Calculated properties

crystal	symmetry	case	method	remark	result
Ni2Si	Pnma	free-standing 0.49 nm thick (100) film, 12 atomic layers, both faces Ni-terminated and cut 0.63 Å above the next Ni layer, 300 K, current along [001]	r2SCAN	not checked against measurements	ballistic-limit G/W 4.80 G₀/nm; ballistic Landauer conductance per cross-sectional area G/A 0.753 ×10¹⁵ S/m²; per-area ballistic conductance ratio (G/A)/(G/A)_bulk 1.25; conductivity relative to bulk at the same constant relaxation time 0.912
cobalt	P63/mmc	free-standing (11-20) nanofilm (thickness 1.1 nm), 9 atomic layers thick, [1-100] transport direction, T = 300 K	PBEsol	not checked against measurements; a lower magnetic state may have been missed	ballistic-limit G/W 10.8 G₀/nm; ballistic Landauer conductance per cross-sectional area G/A 0.761 ×10¹⁵ S/m²; per-area ballistic conductance ratio (G/A)/(G/A)_bulk 0.700; conductivity relative to bulk at the same constant relaxation time 0.758; percentage of ballistic conductance carried by majority-spin electrons 63 %
IrSi	Pnma	free-standing 1.26 nm thick (001) film, 16 atomic layers, both faces Si-terminated and cut 0.89 Å above the next Ir layer, 300 K, current along [100]	PBEsol on rescaled r2SCAN geometries	not checked against measurements	ballistic-limit G/W 3.00 G₀/nm; ballistic Landauer conductance per cross-sectional area G/A 0.186 ×10¹⁵ S/m²; per-area ballistic conductance ratio (G/A)/(G/A)_bulk 0.929; conductivity relative to bulk at the same constant relaxation time 0.662
Al3Ir	P63/mmc	free-standing (11-20) nanofilm (thickness 1.07 nm), 5 atomic layers thick, [1-100] transport direction, T = 300 K	PBEsol on rescaled r2SCAN geometries	not checked against measurements	Sharvin conductance per width GSh/W at a Fermi-level offset of -0.2 eV 6.77 G₀/nm; Sharvin conductance per width GSh/W at a Fermi-level offset of -0.1 eV 6.44 G₀/nm; Sharvin conductance per width GSh/W at a Fermi-level offset of +0.1 eV 5.61 G₀/nm; Sharvin conductance per width GSh/W at a Fermi-level offset of +0.2 eV 5.40 G₀/nm
nickel monosilicide	Pnma	free-standing (010) nanofilm (thickness 3 nm), 18 layers of atoms, upper face decorated with ordered hydrogen adatoms (3.5 nm⁻²), J ∥ [001], T = 300 K	RPBE on rescaled r2SCAN geometries	not checked against measurements	ballistic-limit G/W 13.9 G₀/nm; ballistic Landauer conductance per cross-sectional area G/A 0.353 ×10¹⁵ S/m²; per-area ballistic conductance ratio (G/A)/(G/A)_bulk 0.720; conductivity relative to bulk at the same constant relaxation time 0.468; ballistic conductance ratio G/G_clean (same crystallographic direction) 0.896
OsAl	Pm-3m	free-standing 1.05 nm thick (100) film, 7 atomic layers, both faces Al-terminated, 300 K, current along [010]	r2SCAN	not checked against measurements	ballistic-limit G/W 12.2 G₀/nm; ballistic Landauer conductance per cross-sectional area G/A 0.902 ×10¹⁵ S/m²; per-area ballistic conductance ratio (G/A)/(G/A)_bulk 0.718; conductivity relative to bulk at the same constant relaxation time 0.541
Ag	Fm-3m	free-standing 0.71 nm thick (111) film, 3 atomic layers, with 6.9 Cl atoms/nm² adsorbed in an ordered layer on the top face, 300 K, current along [10-1]	r2SCAN	not checked against measurements; the adsorbed atoms are so close that they probably repel and overlap	ballistic-limit G/W 5.75 G₀/nm; ballistic Landauer conductance per cross-sectional area G/A 0.626 ×10¹⁵ S/m²; per-area ballistic conductance ratio (G/A)/(G/A)_bulk 0.690; conductivity relative to bulk at the same constant relaxation time 0.455; ballistic conductance ratio G/G_clean (same crystallographic direction) 0.655
gold	Fm-3m	free-standing (111) nanofilm (thickness 5 nm), 21 atomic layers thick, [10-1] transport direction, T = 300 K	PBEsol + non-self-consistent spin-orbit coupling on rescaled r2SCAN geometries	not checked against measurements	Sharvin conductance per width GSh/W at a Fermi-level offset of -0.2 eV 56.6 G₀/nm; Sharvin conductance per width GSh/W at a Fermi-level offset of -0.1 eV 57.2 G₀/nm; Sharvin conductance per width GSh/W at a Fermi-level offset of +0.1 eV 58.3 G₀/nm; Sharvin conductance per width GSh/W at a Fermi-level offset of +0.2 eV 58.6 G₀/nm
niobium phosphide	I41md	free-standing (112) nanofilm (thickness 0.66 nm), asymmetric slab of 6 atomic layers, ordered F adlayer of 3.4 atoms/nm² on the Nb-terminated top surface, T = 300 K, transport along [1-10]	r2SCAN	not checked against measurements; magnetic here, unlike the bulk, perhaps spuriously; functionals differ widely on its moments; another spin state competes	ballistic-limit G/W 2.59 G₀/nm; ballistic Landauer conductance per cross-sectional area G/A 0.306 ×10¹⁵ S/m²; per-area ballistic conductance ratio (G/A)/(G/A)_bulk 4.63; conductivity relative to bulk at the same constant relaxation time 1.79; percentage of ballistic conductance carried by majority-spin electrons 72 %; ballistic conductance ratio G/G_clean (same crystallographic direction) 2.14
TiSi2	Fddd	free-standing 1.07 nm thick (001) film, with a the shortest axis and c the longest, 5 atomic layers, with 5.1 Cl atoms/nm² adsorbed in an ordered layer on the top face, 300 K, current along [1-10]	r2SCAN	not checked against measurements	Sharvin conductance per width GSh/W at a Fermi-level offset of -0.2 eV 5.74 G₀/nm; Sharvin conductance per width GSh/W at a Fermi-level offset of -0.1 eV 4.81 G₀/nm; Sharvin conductance per width GSh/W at a Fermi-level offset of +0.1 eV 4.66 G₀/nm; Sharvin conductance per width GSh/W at a Fermi-level offset of +0.2 eV 5.58 G₀/nm
Al2Sc	Fd-3m	free-standing (110) nanofilm (thickness 0.36 nm), 3 atomic planes, both outermost planes Al, [001] transport at 300 K	RPBE on rescaled r2SCAN geometries	not checked against measurements	ballistic-limit G/W 2.58 G₀/nm; ballistic Landauer conductance per cross-sectional area G/A 0.555 ×10¹⁵ S/m²; per-area ballistic conductance ratio (G/A)/(G/A)_bulk 1.06; conductivity relative to bulk at the same constant relaxation time 1.02; percentage of ballistic conductance carried by majority-spin electrons 55 %
ruthenium metal	P63/mmc	free-standing (11-20) nanofilm (thickness 0.68 nm), 5 layers of atoms, upper face decorated with ordered oxygen adatoms (5 nm⁻²), J ∥ [0001], T = 300 K	RPBE on rescaled r2SCAN geometries	not checked against measurements; functionals differ widely on its moments	ballistic-limit G/W 7.66 G₀/nm; ballistic Landauer conductance per cross-sectional area G/A 0.868 ×10¹⁵ S/m²; per-area ballistic conductance ratio (G/A)/(G/A)_bulk 0.526; conductivity relative to bulk at the same constant relaxation time 0.191; percentage of ballistic conductance carried by majority-spin electrons 51 %; ballistic conductance ratio G/G_clean (same crystallographic direction) 0.645